{"compound": "rhombohedral ScTi4S8", "space_group": "No. 166", "method": "r2SCAN, harmonic", "lowest zone-centre optical mode frequency calculated with r2SCAN (negative if imaginary) [1/cm]": 123, "max. phonon frequency at q = 0 (r2SCAN, without NAC) [1/cm]": 402, "r2SCAN minimum phonon frequency ω_min over cell-doubling modes (< 0 if imaginary) [1/cm]": -52, "frequency of the leading phonon instability in r²SCAN (negative, 0 if no mode is unstable) [1/cm]": -52, "ω_max (r2SCAN) [1/cm]": 418}
{"compound": "zircon-type ScPO4", "method": "the Bethe-Salpeter equation (on r2SCAN's bands)", "Eb^BSE (lowest singlet exciton) [eV]": 1.252, "energy of the lowest singlet exciton relative to the lowest triplet [meV]": 16.8, "oscillator strength of the first bright exciton along its strongest polarization direction [per nm³]": 2.47, "total oscillator strength density of the lowest-lying bright exciton [per nm³]": 1.65, "offset above S1 of the lowest singlet exciton that is not optically dark [meV]": 37, "E(first bright exciton) − E(S1) [meV]": 60}
{"compound": "rhombohedral BSe", "space_group": "No. 166", "method": "HSE06", "calculated smallest direct band-gap energy Eg,dir [eV]": 3.94}
{"compound": "monoclinic RhNbO4", "space_group": "No. 12", "method": "r2SCAN", "magnetization M [Bohr magnetons per atom]": 0.00}
{"compound": "ZnIn2SnSb4", "space_group": "I-42m", "method": "Meep, on r2SCAN+rVV10 with the gap of HSE06", "wire-grid polarizer extinction ratio at 193 nm [dB]": 11.7, "TM transmittance of the wire-grid polarizer at 193 nm [%]": 29}
{"compound": "monoclinic La2Al2Pb3", "space_group": "No. 12", "method": "r2SCAN", "calculated bandgap [eV]": 0.00}
{"compound": "tetragonal LiAlO2", "space_group": "No. 92", "method": "r2SCAN", "maximum zone-center phonon frequency without the nonanalytic correction [1/cm]": 848, "dominant Raman peak position (120–400 cm⁻¹ window) [1/cm]": 275, "Raman efficiency of the most intense line between 120 and 400 cm⁻¹ [10⁻⁹ per cm and steradian]": 7.1, "peak area of the strongest Raman mode in the 120–400 cm⁻¹ region normalized to the area of the entire spectrum [%]": 13, "Raman efficiency summed over all non-longitudinal modes between 120 and 400 cm⁻¹ [10⁻⁹ per cm and steradian]": 14.7}
{"compound": "monoclinic HgZn2Se3", "space_group": "No. 9", "method": "r2SCAN+rVV10", "formation energy per atom [eV atom⁻¹]": -0.62}
{"compound": "monoclinic Ba3Ge2N2(30-1)", "space_group": "No. 11", "method": "r2SCAN+rVV10", "γ_surf [J m⁻²]": 0.71}
{"compound": "orthorhombic Ba2CdAs2", "space_group": "No. 36", "method": "r2SCAN", "density [g cm⁻³]": 5.42, "energy relative to the most stable decomposition products [meV/atom]": -70, "crystal binding energy relative to isolated atoms [eV atom⁻¹]": 3.34}
{"compound": "FeCo7", "space_group": "Fm-3m", "system": "temperature: 300", "method": "self-consistent phonons (a learned potential corrected by r2SCAN, on DFT's structure as the potential relaxed it when warm)", "static ω_min in the supercell (SCPH, r2SCAN-corrected ML potential, T = 300 K) [1/cm]": 58, "lowest static phonon frequency among unit-cell-doubling modes at room temperature from SCPH using an r²SCAN-corrected interatomic potential [1/cm]": 94, "static frequency of the lowest Γ-point optical phonon at room temperature from SCPH with an r2SCAN-corrected potential [1/cm]": 134, "σ^A (300 K, SCPH, r²SCAN-corrected MLIP, incl. zero-point motion)": 0.15, "volume at room temperature from SCPH with an r2SCAN-corrected machine-learned potential [Å^3/atom]": 11.07, "SCPH phonon free energy at room temperature using a machine-learned potential corrected to r2SCAN [meV/atom]": -0.4}
{"compound": "orthorhombic CuNi3O4", "space_group": "No. 65", "method": "r2SCAN+U, Reuss's bound at 300 K", "KR (300 K, r2SCAN+U) [GPa]": 181.4}
{"compound": "La3Mn4Sn4", "space_group": "Immm", "method": "r2SCAN", "hyperbolic bandwidth [eV]": 0.00, "C*ab": 3, "L*": 76.1, "colour coordinate a*": -2, "b*": 2, "minimum ħω_p over polarizations [eV]": 1.36}
{"compound": "orthorhombic NaGe2N3", "space_group": "No. 36", "method": "HSE06", "calculated smallest direct band-gap energy Eg,dir [eV]": 4.17, "density [g cm⁻³]": 4.79, "energy relative to the most stable decomposition products [meV/atom]": -143}
{"compound": "hexagonal Sc2O2S", "space_group": "No. 194", "method": "TASK", "calculated direct–fundamental bandgap difference (TASK) [eV]": 0.73}
{"compound": "rhombohedral V6Fe7", "space_group": "No. 166", "method": "r2SCAN", "density [g cm⁻³]": 7.22, "energy relative to the most stable decomposition products [meV/atom]": 126, "crystal binding energy relative to isolated atoms [eV atom⁻¹]": 4.66, "DOS at the Fermi level [per eV per atom]": 0.86}
{"compound": "hexagonal Zr5Al3C", "space_group": "No. 193", "method": "r2SCAN", "formation energy per atom [eV atom⁻¹]": -0.57}
{"compound": "NbAl3", "space_group": "Pm-3m", "method": "r2SCAN, from the Fermi surface", "mean intraband plasma frequency [eV]": 5.74}
{"compound": "hexagonal LaAu2Al3(20-21)", "space_group": "No. 191", "method": "r2SCAN", "γ_surf [J m⁻²]": 1.19}
{"compound": "Mn2Al", "space_group": "I4/mmm", "system": "(110) surface", "method": "r2SCAN", "E_vac − EF [eV]": 4.47}
{"compound": "ZrCrAs2", "space_group": "P-3m1", "method": "r2SCAN", "formation energy per atom [eV atom⁻¹]": -0.86}
{"compound": "zinc-blende GaBi", "method": "r2SCAN with spin-orbit coupling", "r²SCAN bandgap Eg with SOC [eV]": 0.00}
{"compound": "monoclinic CaHg2Te3", "space_group": "No. 9", "method": "r2SCAN+rVV10", "formation energy per atom [eV atom⁻¹]": -0.60}
{"compound": "Ga4GeSb2Te", "space_group": "I-42m", "method": "AMSET without the carriers' screening of phonons (r2SCAN's bands fitted to HSE06's, with spin-orbit coupling)", "doping-optimised p-type AMSET power factor along the most favourable axis at 600 K [μW/(cm K²)]": 39.2, "p-type conductivity at p = 10¹⁹ cm⁻³ and 600 K (AMSET) [S/cm]": 216}